Calculated properties

Compound	Symmetry	Case	lab value	Functional	Remark	Result
MoPt2	Immm	-2% uniaxial strain along [010]	-	HSE06	-	computed band gap 0.00 eV
BaAgSbSe3	P21/m	-	-	PBEsol	doubtful	hole mass (harmonic mean over directions) 0.862 m_e
tetragonal HfSb<sub>2</sub>	No. 140	-	-	MS-B86bl	-	formation energy -0.46 eV per atom
tetragonal YCuMnGe<sub>2</sub>	No. 119	+1.5% uniaxial strain along [110]	-	r²SCAN	-	mean transverse strain -0.402 %
matlockite-type BaFCl	P4/nmm	+3.6% shear strain between [001] and [110]	-	r2SCAN+D4	-	energy relative to the unstrained cell 2.030 meV/atom; shear stress 0.780 GPa
rhombohedral Ga<sub>4</sub>Al<sub>3</sub>As<sub>3</sub>Sb<sub>4</sub>	No. 160	-	-	PET-OMAD-S (machine-learned potential)	without LO-TO splitting	highest zone-center phonon 353 cm⁻¹
hexagonal ScNi<sub>2</sub>Al	No. 194	-	-	r²SCAN	-	density of states within about 0.2 eV of the Fermi level 0.764 states/eV per atom
LaAuAlSi2	#107	-	-	PBEsol	-	phonon-limited resistivity at 300 K 24.0 μΩ cm
orthorhombic ScPtCu	No. 63	-	-	N12	-	density of states within about 0.2 eV of the Fermi level 0.593 states/eV per atom
rhombohedral PtN<sub>2</sub>O<sub>2</sub>	No. 166	+4.5% biaxial strain in the (0001) plane, other dimensions held	-	r2SCAN+D3(BJ)	-	computed band gap 1.39 eV
tetragonal Fe<sub>4</sub>Al<sub>3</sub>	No. 139	-	-	PET-OMat-S (machine-learned potential)	-	elastic constant C44 112.2 GPa; Poisson's ratio (Hill average) 0.273; longitudinal speed of sound in a polycrystal 5.931 km/s; transverse speed of sound in a polycrystal 3.314 km/s; elastic Debye temperature 473.0 K
cubic Mn<sub>3</sub>Pd	No. 221	-	-	optB88-vdW	-	density of states within about 0.2 eV of the Fermi level 1.327 states/eV per atom; mean Fermi velocity 3.128 10⁵ m/s; spin polarisation near the Fermi level 14.11 %; largest spin moment on one atom 0.376 μB
RuPtCuAl	F-43m	-	-	N12	-	bulk modulus 208 GPa
Mg2BeBN3	P63/mmc	-	-	r²SCAN	-	volume 10.8 Å³ per atom
BaSr2MgSi2O8	P-3m1	on the lattice of BaCa2MgSi2O8	-	HSE06	-	computed band gap 7.05 eV
orthorhombic Bi<sub>2</sub>TeO<sub>6</sub>	No. 68	-	-	GW (G0W0 from HSE06)	-	computed band gap 3.28 eV
tetragonal Nb<sub>8</sub>Hf	No. 139	-	-	LDA	-	density of states within about 0.2 eV of the Fermi level 1.454 states/eV per atom
cubic Mo<sub>6</sub>PtRh	No. 200	-	-	LDA	-	density of states within about 0.2 eV of the Fermi level 1.179 states/eV per atom
AgIn5	P4/mmm	-	-	r²SCAN	without LO-TO splitting	highest zone-center phonon 108 cm⁻¹
tetragonal Pt<sub>5</sub>InAs	No. 123	-	-	SCAN	doubtful: it includes the strain energy of another functional's geometry	formation energy -0.45 eV per atom
orthorhombic GaAl<sub>2</sub>As<sub>3</sub>	No. 44	at 2 GPa	-	r²SCAN	-	volume 22.3 Å³ per atom
TaMo3S4Se4	P3m1	-	-	PBEsol	-	density of states within about 0.4 eV of the Fermi level 0.223 states/eV per atom
rhombohedral ZrNbMoP<sub>3</sub>	No. 146	on the lattice of TaNbMoP3	-	PBEsol	-	lowest optical phonon at the zone centre (negative if imaginary) 190.8 cm⁻¹
cubic Sc<sub>4</sub>NO<sub>3</sub>	No. 221	-	-	PBEsol	-	computed band gap 0.00 eV
wurtzite BAs	-	-	BAs (cubic, F-43m): bulk modulus 142 GPa (single crystal)	PBEsol	-	bulk modulus 141 GPa
tetragonal CsSr<sub>2</sub>F<sub>5</sub>	No. 139	-	-	PBEsol	-	electron effective mass 0.52 electron masses
IrAg7	Fm-3m	+3% biaxial strain in the (001) plane, other dimensions held	-	PBEsol	-	lowest optical phonon at the zone centre (negative if imaginary) 66.81 cm⁻¹
WIr7	Fm-3m	-	-	PBEsol	without LO-TO splitting	highest zone-center phonon 200 cm⁻¹
InAl2P3	Imm2	on the lattice of InAl2As3	-	LDA	-	electron effective mass 0.11 electron masses
W4CuAgAl6	C2/m	-	-	MACE-MPA-0 (machine-learned potential)	-	volume 14.8 Å³ per atom
tetragonal Pt<sub>3</sub>Cd	No. 123	-	-	LDA	-	formation energy -0.13 eV per atom
MgGa2As2O7	R32	-	-	MACE-MPA-0 (machine-learned potential)	without LO-TO splitting	highest zone-center phonon 892 cm⁻¹